B1WC gives Ba3OS2 in P-3m1 (+1.6% uniaxial strain along [1-100]) a calculated E$_g$^dir of 3.174 eV.
DFT-HSE06 predicts that Mg$_2$Sn$_2$P$_3$As in C2, monoclinic (+1.5% (001) biaxial strain) (remark: without LO-TO splitting) has an ω$_{max}$(Γ) of 352 cm⁻¹.
Tersoff (force field) gives GaN (gallium(III) nitride) (uniaxially strained by +2.4% along [1$\bar{1}$00]) an energy relative to the unstrained structure of 5.308 meV per atom and a σ (uniaxial, tension positive) of 6.295 GPa.
DFT-HSE06 predicts that YInAl$_2$N$_4$ in I$\bar{4}$, tetragonal has a lowest optical phonon frequency at Γ (imaginary shown as negative) of 172.1 cm⁻¹.